Calculated properties

PBE0-D3(BJ)//ωB97X-D3(BJ) predicts that the vapor-phase protolysis Ir(hfac)(CO)2 + N2H4 -> Ir(NH2NH)(CO)2 + Hhfac (Hhfac: hexafluoroacetylacetone (enol), hfac: hexafluoroacetylacetonate) (remark: the same calculation in ωB97M-V missed its lab check on transition metals' reaction enthalpies) has an enthalpy of reaction at 298 K of 71.5 kJ/mol. r2SCAN-D4//ωB97X-D3(BJ) predicts that the gas-phase oxidative addition RhCl(CO) + H2S → RhH(SH)Cl(CO) (remark: the same calculation in ωB97M-V missed its lab check on transition metals' reaction enthalpies) has an enthalpy of reaction at 298 K of -143.5 kJ/mol. r2SCAN-D4//ωB97X-D3(BJ) predicts that the vapor-phase conversion of IrH(PF3)3 into IrH2(SiHCl2)(PF3)3 via SiH2Cl2 oxidative addition (remark: the same calculation in ωB97M-V missed its lab check on transition metals' reaction enthalpies) has an enthalpy of reaction at 298 K of -168.7 kJ/mol. ωB97M-V//ωB97X-D3(BJ) gives the gas-phase protolysis SiH(N(CH3)2)3 + N2H4 → SiH(N(CH3)2)2(NHNH2) + HN(CH3)2 an enthalpy of reaction at 298 K of 3.1 kJ/mol, a Gibbs free energy of reaction at 100 °C and 1 bar of -3.0 kJ/mol, a Gibbs free energy of reaction at 200 °C and 1 bar of -4.9 kJ/mol, a Gibbs free energy of reaction at 300 °C and 1 bar of -6.8 kJ/mol and a Gibbs free energy of reaction at 400 °C and 1 bar of -8.8 kJ/mol. r2SCAN-D4//ωB97X-D3(BJ) predicts that the gas-phase ligand exchange W((CH3)3CN)2(N(CH3)2)2 + BH3 → WH((CH3)3CN)2(N(CH3)2) + BH2N(CH3)2 (remark: not checked against measurements) has an enthalpy of reaction at 298 K of -102.6 kJ/mol. PW6B95-D3(BJ)//ωB97X-D3(BJ) predicts that RuF5 + CH3CH(CH3)OH → Ru(CH3CH(CH3)O)F4 + HF (protonolysis, gas phase) (remark: the same calculation in ωB97M-V missed its lab check on transition metals' reaction enthalpies) has an enthalpy of reaction at 298 K of -83.2 kJ/mol. PW6B95-D3(BJ)//ωB97X-D3(BJ) predicts that the silyl-transfer reaction Mo(CH2CHCH2)4 + Si2H6 → Mo(CH2CHCH2)3(SiH3) + SiH3CH2CHCH2 in the gas phase (remark: not checked against measurements) has an enthalpy of reaction at 298 K of 11.8 kJ/mol. CCSD(T)//ωB97X-D3(BJ) gives the gas-phase addition of H2S to MoO2Br2 to form MoO(OH)(SH)Br2 (remark: not checked against measurements) an enthalpy of reaction at 298 K of 34.2 kJ/mol. ωB97M-V//ωB97X-D3(BJ) gives the gas-phase ligand exchange Rh(MeCp)(chd) + Al(CH3)3 → Rh(CH3)(chd) + Al(MeCp)(CH3)2 (chd: 1,3-cyclohexadiene) (remark: not checked against measurements) an enthalpy of reaction at 298 K of 184.6 kJ/mol, a Gibbs free energy of reaction at 100 °C and 1 bar of 176.4 kJ/mol, a Gibbs free energy of reaction at 200 °C and 1 bar of 173.9 kJ/mol, a Gibbs free energy of reaction at 300 °C and 1 bar of 171.2 kJ/mol and a Gibbs free energy of reaction at 400 °C and 1 bar of 168.6 kJ/mol. CCSD(T)//ωB97X-D3(BJ) gives the gas-phase protolysis MoClF5 + HCl → MoCl2F4 + HF (remark: the same calculation in ωB97M-V missed its lab check on transition metals' reaction enthalpies) an enthalpy of reaction at 298 K of 22.0 kJ/mol. PW6B95-D3(BJ)//ωB97X-D3(BJ) gives the gas-phase ligand exchange Cu(P(CH3)3)(acac) + BH3 → CuH(P(CH3)3) + BH2OC(CH3)(CHC(CH3)(O)) (acac: acetylacetonate) (remark: not checked against measurements) an enthalpy of reaction at 298 K of -61.7 kJ/mol. PBE0-D3(BJ) gives the gas-phase reaction CH2CHNCCH2 → CH2CN + CH2CH (remark: not checked against measurements) a reaction enthalpy at 298 K of 290.0 kJ/mol and a reaction entropy at 298 K and 1 bar of 177 J/(mol K). ωB97M-V//ωB97X-D3(BJ) gives the gas-phase protolysis SiHCl3 + CH3SH → SiCl3SCH3 + H2 an enthalpy of reaction at 298 K of -50.6 kJ/mol, a Gibbs free energy of reaction at 100 °C and 1 bar of -34.7 kJ/mol, a Gibbs free energy of reaction at 200 °C and 1 bar of -30.4 kJ/mol, a Gibbs free energy of reaction at 300 °C and 1 bar of -26.5 kJ/mol and a Gibbs free energy of reaction at 400 °C and 1 bar of -22.7 kJ/mol. CCSD(T)//ωB97X-D3(BJ) predicts that the homogeneous gas-phase protolytic reaction between Ti(OH)2F2 and H2O producing Ti(OH)3F and HF (remark: the same calculation in ωB97M-V missed its lab check on transition metals' reaction enthalpies) has an enthalpy of reaction at 298 K of 40.0 kJ/mol. PW6B95-D3(BJ)//ωB97X-D3(BJ) predicts that the vapor-phase conversion of CoCl2 into CoH(OH)Cl2 via H2O oxidative addition (remark: the same calculation in ωB97M-V missed its lab check on transition metals' reaction enthalpies; a species has a lower, rearranged form) has an enthalpy of reaction at 298 K of 243.0 kJ/mol. r2SCAN-D4//ωB97X-D3(BJ) predicts that the vapor-phase abstraction reaction of Ga(CH3)3 with fluorine atoms producing Ga(CH2)(CH3)2 and HF has an enthalpy of reaction at 298 K of -157.6 kJ/mol.